DFT results

crystal  system  theory  remark  result
Al(CH3)3 on Si(111) with every top-layer Si atom capped by one Cl  undissociated, 0.87 molecules/nm²  HSE06-D3//r2SCAN+rVV10  not checked against measurements; counts from the monomer, though the vapour can be largely dimers; at best metastable, as a reacted form is lower in r2SCAN+rVV10  adsorption energy (negative if bound) -0.41 eV
GeMe4 adsorbed on α-cristobalite SiO2(101) with 4.9 single silanols per nm²  coverage 0.61 per nm², intact  ωB97M-V//r2SCAN+rVV10  the same calculation in r2SCAN+rVV10 missed its lab check  adsorption energy (negative if bound) -0.46 eV
H₂ on O/Ru(0001) at an O precoverage of 11.8 atoms/nm²  lateral cell area: 1.02 nm²  RPBE//rev-vdW-DF2  the same calculation in rev-vdW-DF2 missed its lab check on clean surfaces; a stray imaginary mode, so a lower structure may lie near  adsorption energy (negative if bound) 0.02 eV
hydroxylated α-Al₂O₃(0001) (15.3 bridging OH per nm²) with adsorbed Si(NCO)₄  undissociated, 0.73 molecules/nm²  r2SCAN+rVV10  not checked against measurements  adsorption energy (negative if bound) -0.98 eV
Ti(NMe2)4 adsorbed on β-Si3N4(0001) with 6.0 F and 6.0 NH per nm²  undissociated, 0.67 molecules/nm²  ωB97M-V//r2SCAN+rVV10  not checked against measurements  adsorption energy (negative if bound) -0.74 eV
RuCp2 adsorbed on bare monoclinic HfO2(-111)  undissociated, 0.76 molecules/nm²  ωB97M-V//r2SCAN+rVV10  not checked against measurements  adsorption energy (negative if bound) -1.02 eV
HCHO on Mo(321)  -  r2SCAN+rVV10//rev-vdW-DF2  the same calculation in rev-vdW-DF2 missed its lab check  adsorption energy (negative if bound) -2.84 eV; formation energy (against CH4(g), H2O(g) and H2(g)) -0.23 eV